Simulation summary

SnSi4Ge5 in Imm2, no. 44, neutral tin on the germanium site (Sn_Ge) (site 1 of 5), 30-atom cell | PBEsol | mean outward relaxation of the nearest neighbours around the defect: 0.124 Å | largest atomic shift in the host crystal: 0.125 Å
Zn2CdS2Se in P3m1, no. 156, neutral sulfur vacancy defect (Vac_S) (next to 1 Cd and 3 Zn), 24-atom cell | PBEsol | mean outward relaxation of the nearest neighbours around the defect: -0.173 Å | largest atomic shift in the host crystal: 1.042 Å